Formula & Case & Method & E$_{vac}$ − E$_F$ [eV] \\
\hline
Pt$_2$Hf & thin film exposing the (101) face, about 13 Å thick ({301} on the underlying tetragonal axes), with Pd for the outermost Pt & optB86b-vdW & 4.68 \\